Simulation summary

| Crystal | Space group | Theory | Result |
|---|---|---|---|
| orthorhombic Sc2Zn3Ga | Fmmm, No. 69 | r²SCAN | PDOS(E_F) of scandium 3d orbitals per eV per atom of Sc 1.04; PDOS(E_F) of zinc 3d orbitals per eV per atom of Zn 0.016; PDOS(E_F) of gallium 4s orbitals per eV per atom of Ga 0.007; PDOS(E_F) of gallium 4p orbitals per eV per atom of Ga 0.33 |
| Rb2TiBr5Cl | I4mm | HSE06 | calculated band gap E_g 2.6 eV |